Calculated properties

Calculations on Sn₄InLi₂ in #127 with r2SCAN yield a calculated band gap of 0.0 eV.
Calculations on PtGeS in #29 with r2SCAN+rVV10 yield a conduction-band effective mass of 0.27 m0.
Calculations on AuLi₂Sb in #160 with HSE06 yield a calculated band gap of 0.0 eV.
Calculations on Mg4GeS5 in I4 with r2SCAN yield a net magnetic moment μ of 0.0 μ_B/atom.
With PBEsol, we obtain for Sn₃GaAu₄Sb in #160 a net magnetic moment μ of 0.0 μ_B/atom.
With r2SCAN, we obtain for Zn₂Rh₅Y₂ in #166 a net magnetic moment μ of 0.0 μ_B/atom.
With r2SCAN+U, we obtain for MnLi₃Br₅ in #1 a conduction-band effective mass of 3.36 m0.
With r2SCAN+rVV10, we obtain for K2BaSiTe4 in I-42m a calculated band gap of 1.4 eV.
With full matrix elements in PBEsol, on HSE06's bands, we obtain for WB₂Se₃S in #156 a hole mobility calculated with full matrix elements of 300 cm² V⁻¹ s⁻¹.
Calculations on NaLi2As in I-4m2 with r2SCAN yield an optical permittivity ε_opt of 7.13, a wavenumber of the lowest optical phonon at the Γ point of 44 cm^-1, a maximum phonon frequency ω_max at Γ (with NAC) of 402 cm^-1 and a mean polar phonon frequency of 56 cm^-1.
Calculations on KOCN (potassium cyanate) in #160 with r2SCAN yield an average volume per atom of 20 A^3/atom.
Calculations on ordered InSe₀.₅S₀.₅ in #166 with r2SCAN, from the optical spectrum yield a plasma frequency of the Drude term of 6.25 eV.
Calculations on SnIBr (tin(II) bromide iodide) in #62 with r2SCAN+rVV10 yield a position of the strongest Raman peak of 117 cm^-1, a Raman efficiency of the most intense line above 50 cm⁻¹ of 2189.0 10⁻⁹ per cm and steradian, a Raman efficiency summed over all non-longitudinal modes above 50 cm⁻¹ of 8951.9 10⁻⁹ per cm and steradian, a contribution of the strongest Raman mode to the total peak area above 50 cm⁻¹ (without longitudinal optical modes) of 24 % and a frequency of the highest optical mode at q = 0 neglecting LO–TO splitting of 165 cm^-1.
Calculations on InMg in #123 with r2SCAN with the coupling to phonons yield an electronic heat capacity coefficient γel (r2SCAN functional) of 2.55 mJ/(mol K²).
Calculations on NaPbSeBr in P4/nmm (gap: HSE06, wavelength: 589, thickness: 500) with r2SCAN yield a calculated Kane energy EP of the lowest direct interband transition of 2.32 eV.
Calculations on KB₂C₄ in #38 with r2SCAN yield a formation energy of 0.0 eV per atom.